Computed values

Within r2SCAN+rVV10, HfGeSi2O8 (space group Pmm2, orthorhombic) (on the lattice of HfGeTi2O8) is found to have a calculated band-gap energy of 2.6 eV.